1. (100) germanium with a 2×1 dimer reconstruction and every dimer atom singly F-terminated, etch step (*Ge)2(*GeF)GeF + H2O(g) → (*Ge)2(*GeF)Ge(OH) + HF(g) (H2O replacing F), 1.28 nm² cell: r2SCAN+rVV10 Ge-O distance at the transition state (a bond that the reaction forms) 1.98 Å, F-H distance at the transition state (a bond that the reaction forms) 1.49 Å, scissile O–H bond length in the transition structure 1.03 Å, scissile Ge–F bond length in the transition structure 2.26 Å